Calculated properties

OFR2 predicts that Mg2AuAg (P4/mmm) has a formation energy of -0.40 eV/atom.
DFT (PBEsol) predicts that Ga7NSb6 (I-4m2) (on the lattice of Ga7NAs6) has a lowest optical phonon at the zone centre (negative if imaginary) of -44.22 cm⁻¹.
DFT (PBEsol) predicts that MoPt2Au2 (P-3m1) (+2% uniaxial strain along [1-100]) has a lowest optical phonon at the zone centre (negative if imaginary) of 32.48 cm⁻¹.
DFT (PBEsol) predicts that La2CuPS5 (Ima2) has a volume of 19.8 Å³/atom.
AM05 predicts that LiZnGe (F-43m) has a formation energy of 0.12 eV/atom.
r2SCAN meta-GGA gives Ca2ZnTe3 (P-3m1) an electron effective mass of 0.37 m_e.
r2SCAN meta-GGA predicts that MgAl2GeO6 (R3) has a hole mass (harmonic mean over directions) of 2.158 m_e.
DFT (PBEsol) predicts that CsAuZnTe2 (Cmme) has a hole mass (harmonic mean over directions) of 0.489 m_e, a shear modulus (Hill average) of 4.96 GPa, a Young's modulus (Hill average) of 13.69 GPa, a Poisson's ratio (Hill average) of 0.380 and a longitudinal speed of sound in a polycrystal of 1.990 km/s.